{"compound": "P-4m2 InGaAs2(100) [zincblende (110)] on Fm-3m PbTe(100)", "method": "r2SCAN+rVV10", "interfacial work of separation [J/m^2]": 0.419, "minimum atom–atom distance between film and substrate [Å]": 2.93, "interface dipole [eV]": 0.285}